First-principles data

- Au4InSn2Sb (Pmm2): PBEsol (remark: doubtful: the cell and its end members may not have kept one structure) energy of mixing from Au4In3Sb and Au4Sn3Sb in the Pmm2 structure 3.182 meV/atom